Calculated properties

At the r2SCAN meta-GGA level, Zr replacing Si paired with an interstitial H atom in quartz (silica) (space group #154) (charge +1, C1 symmetry, local vibrational mode: the only one, mainly a stretch of O-H) (remark: rough, as the stretch pulls hard on its neighbours) shows a mode frequency (harmonic) of 3295 1/cm, a harmonic frequency with the defect's H replaced by D of 2402 1/cm and a harmonic wavenumber after ¹⁶O → ¹⁸O isotopic substitution of one oxygen atom 0.99 Å from the defect's hydrogen of 3284 1/cm. According to r2SCAN meta-GGA, N on Si's site next to interstitial O in diamond cubic Si (space group Fd-3m) (charge -1, C1 symmetry, local vibrational mode: the 3rd highest of 4) has a mode frequency (harmonic) of 702 1/cm, a harmonic frequency calculated in the 64-atom host supercell with one k-point of 690 1/cm and a harmonic vibrational frequency with the defect's ¹⁴N replaced by ¹⁵N of 684 1/cm.